Simulation summary

crystal	case	method	remark	result
gaseous HfI3	name: hafnium triiodide	ωB97M-V//ωB97X-D3(BJ)	not checked against measurements; a ground state's spin is unsure; spin-contaminated; probably a little low, as the bonds to iodine come out too short	negative-ion vertical detachment energy 1.66 eV
hydroxylated α-Al2O3(0001) surface with 15.3 bridging OH groups per nm²	Zr atom (bonded to 4 I, and to 3 O of the surface) of intact adsorbed ZrI4, θ = 0.73 nm⁻²	PBEsol ΔSCF on r2SCAN+rVV10 geometries	its lab check passed, but had no case like this; its calibration, in a metal, may not carry over; less sure for a transition metal in a compound	binding energy E_b of the zirconium 3d5/2 level with respect to the vacuum level of the surface without adsorbates (calibrated to one measured line) 185.74 eV
gaseous SbHCl2⁺	doublet, rearranged, cation of: dichlorohydridoantimony	ωB97X-D3(BJ)	-	net Hirshfeld charge on the Sb atom 0.65 e; net Hirshfeld charge on the H atom 0.20 e; minimum Hirshfeld charge on a single Cl atom -0.02 e; most positive Hirshfeld charge on a single Cl atom 0.17 e; Hirshfeld atomic spin population of antimony 0.87; Hirshfeld atomic spin population of hydrogen 0.00
In-Ga-Zn oxide (amorphous, 3:1:1 metal atomic ratio)	H atom (neighbours Ga at 1.86 Å (which has 4 O), In at 2.29 Å (5 O); nearest O at 2.54 and 2.61 Å) at an O vacancy holding one H (charge +1; as H on metal; the missing O was bonded to 3 In and 1 Ga; nearest metals Ga at 2.0 Å, In at 2.3 Å, In at 2.4 Å, In at 2.5 Å and In at 2.9 Å)	LAK on r2SCAN geometries	such values missed their lab check, which had only other elements; a learned potential made the glass	²H NMR quadrupolar coupling parameter C_Q 0.016 MHz; asymmetry parameter η of the electric field gradient tensor 0.34